Simulation summary

* Se2 Sn1 Te3 Zn4 (space group R3m): r2SCAN meta-GGA (remark: doubtful: it relaxed to a cell whose proportions differ from the given one's by over 8%) density of electronic states g(E) within roughly 0.2 eV on either side of the Fermi level 0.133 states/eV per atom
* Ag2 Al1 Ca1 S4 (space group I-42m): r2SCAN meta-GGA (remark: doubtful: the average over energy may be far from the value at the Fermi level itself, and can even change the other way) density of electronic states g(E) within roughly 0.2 eV on either side of the Fermi level 0.325 states/eV per atom
* CSi9 (space group R3m): HSE06 hybrid DFT density of electronic states g(E) within roughly 0.2 eV on either side of the Fermi level 0.017 states/eV per atom
* C3 Si1 Ti1 V1 (space group P3m1), +3.6% shear strain between [11-20] and [1-100]: WC density of electronic states g(E) within roughly 0.2 eV on either side of the Fermi level 0.432 states/eV per atom, E(ε) − E(0) 4.651 meV atom⁻¹, τ 3.598 GPa
* Al1 Ir1 La1 (space group P-62m): MN12-L density of electronic states g(E) within roughly 0.2 eV on either side of the Fermi level 0.665 states/eV per atom
* ordered Sn0.2Ge0.8 (space group Imma), +2.4% biaxial strain in the (100) plane, other dimensions held: r²SCAN+rVV10 density of electronic states g(E) within roughly 0.2 eV on either side of the Fermi level 0.052 states/eV per atom, E(ε) − E(0) 13.26 meV atom⁻¹, half-trace of the in-plane stress tensor (compression negative) 3.374 GPa
* Al3 Rh1 Ru2 (space group Cmmm): optB88-vdW density of electronic states g(E) within roughly 0.2 eV on either side of the Fermi level 0.650 states/eV per atom
* SrCdZnSi2 (space group I-4m2): SCAN density of electronic states g(E) within roughly 0.2 eV on either side of the Fermi level 0.161 states/eV per atom
* TiV2Ir (space group F-43m): vdW-DF-C09 density of electronic states g(E) within roughly 0.2 eV on either side of the Fermi level 0.722 states/eV per atom, mean Fermi speed 3.778 10⁵ m/s
* AsTe (space group I4/mmm): DFT-LDA density of electronic states g(E) within roughly 0.2 eV on either side of the Fermi level 0.353 states/eV per atom, mean Fermi speed 12.12 10⁵ m/s
* L21 TiCo2Ge, -1% biaxial strain in the (110) plane: r2SCAN meta-GGA density of electronic states g(E) within roughly 0.2 eV on either side of the Fermi level 0.206 states/eV per atom, mean Fermi speed 4.291 10⁵ m/s, spin polarization near the Fermi level 99.94 %, largest single-site spin moment (m_max) 1.176 μ_B, E(ε) − E(0) 3.084 meV atom⁻¹, half-trace of the in-plane stress tensor (compression negative) -4.115 GPa
* MoTa2W3 (space group Cmm2): optPBE-vdW density of electronic states g(E) within roughly 0.2 eV on either side of the Fermi level 0.540 states/eV per atom